Formula  Space group  Case  Method  Remark  Result
TiNbCu3Al  Amm2, orthorhombic  -  HSE06 hybrid DFT  -  computed band gap 0.0 eV
Zn2SeTe  Pmm2  -  BEEF-vdW  -  mean atomic volume 27 A^3/atom
YZn2Al2  I4/mmm, tetragonal  -  HSE06 hybrid DFT  -  mean atomic volume 18 A^3/atom
Mg2HfO4  Fd-3m, cubic  at 4 GPa  DD-PBE0  -  computed band gap 7.2 eV
CuGaSTe  I2_12_12_1, orthorhombic  cell parameters taken from CuAlSTe  r2SCAN meta-GGA  doubtful  low-frequency dielectric constant 12
Mo2WAl  P4/mmm, tetragonal  -  DFT-LDA  -  elastic modulus C13 214.6 GPa; elastic modulus C33 294.4 GPa; elastic modulus C44 88.14 GPa; Voigt-Reuss-Hill Poisson ratio ν_VRH 0.358; polycrystalline longitudinal sound velocity 5.524 km s⁻¹; transverse wave speed cT in a polycrystalline solid 2.599 km s⁻¹
inverse perovskite Ca3SnO  -  -0.75% (111) biaxial strain  rev-vdW-DF2  -  computed band gap 0.0 eV
V3B4  Immm, orthorhombic  -  PET-OMAD-S (machine-learned potential)  -  min. optical phonon freq. at Γ (imag. as negative) 235.5 cm-1
MnRu2As  Fm-3m  -  WC  -  DOS within ~0.2 eV of EF 0.638 states/eV per atom; Fermi velocity averaged over the Fermi surface 3.191 10⁵ m/s; spin polarisation near the Fermi level 91.48 %; highest spin magnetic moment among all atomic sites 3.281 μB
CrAl  Pm-3m, cubic  -  DFT (PBEsol)  not the ground state; without LO-TO splitting  maximum zone-center phonon frequency (no LO-TO splitting) 332 cm-1
TaMoS3Te  P3m1, trigonal  -2% (0001) biaxial strain  r2SCAN+D3(BJ)  -  min. optical phonon freq. at Γ (imag. as negative) 27.14 cm-1
MoCu2Ni  P4/mmm, tetragonal  cell parameters taken from MoRu2Ni  PBEsol+SOC  -  computed band gap 0.0 eV
Ta2CrIr  P4/mmm, tetragonal  -  MACE-MPA-0 (machine-learned potential)  without LO-TO splitting  maximum zone-center phonon frequency (no LO-TO splitting) 196 cm-1
ordered Mg0.75Zn0.25S0.75Te0.25  R3m, rhombohedral  -  PBEsol+U  -  computed minimum direct energy gap 1.733 eV
Au3CuAg2  C2/m, monoclinic  -  PET-MAD-S 1.6 (machine-learned potential)  -  VRH shear modulus G 29.52 GPa; E_Hill 81.49 GPa; maximum zone-centre vibrational frequency of the computational cell 170.6 cm-1; formation energy referenced to the P4/mmm phases of AuCu and AuAg 33.95 meV per atom; Voigt-Reuss-Hill Poisson ratio ν_VRH 0.380; polycrystalline longitudinal sound velocity 3.244 km s⁻¹
KTlS3  Cmc2_1, orthorhombic  +2.25% [001]/[010] shear strain  evGW@r2SCAN  -  computed minimum direct energy gap 2.465 eV
Rh2Co3Ni  C2/m, monoclinic  -  HSE12s  -  DOS within ~0.2 eV of EF 0.282 states/eV per atom; spin polarisation near the Fermi level -4.18 %; highest spin magnetic moment among all atomic sites 2.549 μB
AgLi2LaP2  P-3m1, trigonal  ε_[0001] = -1.5%, uniaxial  GW (G₀W₀@r2SCAN)  -  computed minimum direct energy gap 0.700 eV
ZrTaPd10  C2/m, monoclinic  -  r2SCAN meta-GGA  without LO-TO splitting  maximum zone-center phonon frequency (no LO-TO splitting) 217 cm-1
Ti  Pm-3n, cubic  -  r2SCAN meta-GGA  -  DOS within ~0.2 eV of EF 1.442 states/eV per atom; spin polarisation near the Fermi level -31.74 %; highest spin magnetic moment among all atomic sites 0.794 μB
BaSrSi  F-43m  -  GLLB-SC  doubtful  mh* (harmonic average over directions) 0.765 m0
ordered Mg0.75Zn0.25O  Pmm2, orthorhombic  at 4 GPa  rigid-ion Morse (force field)  -  mean atomic volume 11 A^3/atom
Sr2CN2F2  P-3m1, trigonal  ε_[1-100] = -1%, uniaxial  optPBE-vdW  without LO-TO splitting  maximum zone-center phonon frequency (no LO-TO splitting) 2075 cm-1
SrMgAl  P4/nmm  -  PET-OMAD-S (machine-learned potential)  -  elastic modulus C44 20.93 GPa; Voigt-Reuss-Hill Poisson ratio ν_VRH 0.269; polycrystalline longitudinal sound velocity 4.461 km s⁻¹; transverse wave speed cT in a polycrystalline solid 2.507 km s⁻¹; Debye temperature from elastic constants 271.9 K
ordered Sn1.5Si1.5Pb  P3m1, trigonal  -  PET-OMat-S (machine-learned potential)  -  elastic modulus C44 20.98 GPa; Voigt-Reuss-Hill Poisson ratio ν_VRH 0.258; polycrystalline longitudinal sound velocity 3.633 km s⁻¹; transverse wave speed cT in a polycrystalline solid 2.076 km s⁻¹; Debye temperature from elastic constants 217.2 K
Ru2Pd4NiPtGe4  I-42m, tetragonal  -  SevenNet-l3i5 (machine-learned potential)  -  mean atomic volume 15 A^3/atom
ordered SnS0.5Se1.25Te0.25  P3m1, trigonal  -  r2SCAN+rVV10  -  formation energy -0.4 eV atom⁻¹
TaVSn2  I4mm, tetragonal  -  HSE06 hybrid DFT  -  mean atomic volume 21 A^3/atom
LaYSe2  P4/mmm, tetragonal  -  PET-OMAD-S (machine-learned potential)  -  mean atomic volume 25 A^3/atom
LuTaAs2  P6_3/mmc, hexagonal  -  LDA (VWN)  -  DOS within ~0.2 eV of EF 0.080 states/eV per atom
Mg4MnSe2Te3  Imm2, orthorhombic  -  HSE06 hybrid DFT  not the ground state  highest spin magnetic moment among all atomic sites 4.657 μB
Nb4TaMo  P-3m1, trigonal  -  HSE06 hybrid DFT  -  mean atomic volume 17 A^3/atom